DFT results

Task: estimate the PBEsol (partly with r2SCAN force constants) + T-matrix and Boltzmann transport result for Pd at a substitutional site (PdGe) in alpha-germanium (neutral, defect concentration 1 × 10²⁰ cm⁻³) (remark: the same calculation in r2SCAN missed its lab check; the change in the bonds probably reaches beyond the atoms calculated; rough, as its electronic state depends on the k-points; the host's gap nearly or wholly closes in this functional; rough, as an atom is too loosely held to be harmonic; the force constants are rough).
Answer: reduction of the lattice thermal conductivity at 300 K 70 % and added thermal resistivity at 300 K 48 m K/kW